Computed values

adsorbate-free In2O3(111) in the bixbyite structure, F atom (in FXe; bonded to Xe) of reacted XeF2 (split into FXe (on O) and F (on In)), coverage 0.56 × 10¹⁴ cm⁻² by r²SCAN ΔSCF on r²SCAN+rVV10 geometries (remark: not checked against measurements; other products may be lower) -> F 1s binding-energy shift excluding final-state relaxation, relative to F bound to Xe in gaseous XeF2 -0.84 eV
Mo(110) surface with a 1/2 ML (2×1) oxygen overlayer in threefold sites, C atom (in C3H7O; bonded to 3 H and C; one of 2 alike) of reacted Ti(OiPr)4 (split into C9H21O3Ti (on Mo and O) and C3H7O (on Mo)), coverage 0.55 × 10¹⁴ cm⁻² by PBEsol ΔSCF on r²SCAN+rVV10 geometries (remark: its lab check passed, but had no case like this; other products may be lower) -> C 1s BE (vs. EF, one-point calibration to experiment) 284.73 eV
antipolar Pbca phase of HfO2 with La substituted on 12.5% of the cation sites and 3.12% of the O sites vacant for charge compensation, epitaxial constraint: polar phase (111), biaxial strain +2%, orientation of lowest energy for this phase, 1 SQS, Hf28La4O62 by r2SCAN (remark: not checked against measurements) -> shortest lattice parameter of the pseudocubic cell 5.123 Å, intermediate-length cell edge in the pseudocubic setting 5.199 Å, pseudocubic long-axis length 5.318 Å
parallel bilayer MgI2 with AbC BcA stacking, stacking sequence read from the bottom up, capital letters denote anions by HSE06-D3(BJ) on r²SCAN+rVV10 geometries (remark: not checked against measurements; sensitive to the layer spacing, which this method didn't relax) -> total energy relative to the AbC AbC-stacked bilayer 3.71 meV per unit cell
beta-Ga2O3, interstitial Li atom paired with N substituting for O, charge +1, spin 1/2, on the O site with 3 Ga at a mean 1.87 Å, about C1 symmetry, nucleus: Ga with 4 O at 1.82 to 1.88 Å, 3.41 Å from the atom with the most spin by HSE06 (remark: the isotropic part lacks core polarization) -> isotropic hyperfine parameter a(⁶⁹Ga) -6.35 MHz, ⁶⁹Ga anisotropic hyperfine parameter b (A∥ = a + 2b) 0.38 MHz
hydroxylated monoclinic HfO2(001), with 7.6 bridging OH per nm², surface Hf atom (bonded to 6 O, and to O of the adsorbate; 1.0 Å below the adsorbate-free surface's top heavy atom) beside the adsorbed product of the step O-Hf(NMe2)3* + H2O → O-Hf(NMe2)2(OH)* + HNMe2 (earlier: Hf(NMe2)4 binds at O-H and loses NMe2 as HNMe2), coverage 0.95 per nm² by PBEsol ΔSCF on r²SCAN+rVV10 geometries (remark: its lab check passed, but had no case like this; the product may have lower forms; less sure for a transition metal in a compound) -> Hf 4f7/2 relative binding energy (substrate line set to zero) -0.07 eV
4H-SiC (P63mc), vanadium (V, which isn't a vacancy) on Si's site, 4H polytype, charge 0, spin 1/2, on the quasi-cubic site of Si, about Cs symmetry, nucleus: Si with 4 C at 1.88 to 1.90 Å, 3.13 Å from the atom with the most spin by r²SCAN on HSE06 geometries (remark: the isotropic part lacks core polarization) -> Si-29 contact hyperfine constant -0.81 MHz, anisotropic part b of the silicon-29 hyperfine interaction (where A∥ = a + 2b) -0.39 MHz
tetragonal ZrO2:Ge,Ce (P42/nmc, 6.25% Ge and 6.25% Ce relative to all cations), zero pressure, one Zr28Ge2Ce2O64 SQS by r2SCAN (remark: the same calculation in r2SCAN+rVV10 missed its lab check) -> mean static dielectric constant at fixed strain 33.1, minimum principal static dielectric constant (clamped, constant strain) 30.7, intermediate principal value of the clamped static dielectric tensor 31.0, maximum principal value of the clamped static dielectric tensor (constant strain) 37.6
AlN(10-10) with one OH on each top Al and one H on each top N, after 4.3 OH per nm² are replaced by Br, removal of one surface atom as AlBr3(g), lateral cell area of 0.93 nm² by r²SCAN+rVV10 (remark: not checked against measurements; an upper bound; the starting surface has a lower form) -> E_rem, lowest value among the sites found, any ligands sourced from the surface 6.83 eV
transition state in the aqueous oxidation of the Si-Si bond of SiH(SiH3)2-SiH3 (a cluster model of silicon) by H2O2, no further explicit waters, etchant at 1 mol/L, one-step oxidation; at this point: 2 Si-O bonds form, Si-Si breaks and O-O breaks by ωB97M-V/SMD//B3LYP-D4 -> Wiberg index of the scissile Si–Si bond to the leaving group 0.92, IAO partial charge of the central Si 0.00 e, IAO partial charge of the leaving silicon atom 0.50 e, forming-bond Si–O Wiberg index 0.06
outward migration of atomic nitrogen at the scandium-terminated (010) surface of ScSi, c shortest, b longest, most weakly held atom of an adsorbed N layer, 10.3 atoms per nm² (6 per cell), remainder left on the surface, deeper minimum (2.15–4.3 Å) to shallower minimum (≤ 2.15 Å), both lowest-energy sites by rev-vdW-DF2 (remark: not checked against measurements; a host atom moved far off its site) -> overall activation energy (no ZPE) 1.23 eV, barrier zero-point correction ΔZPE -0.02 eV, rate prefactor ν at 300 °C 4.8e+12 s⁻¹
atomic Cl adsorbed on Si-terminated NiSi2(111) precovered with 5.2 Cl per nm², 1.15 nm² cell by rev-vdW-DF2 -> shortest Cl-Si distance (adsorbate Cl, surface Si) 2.08 Å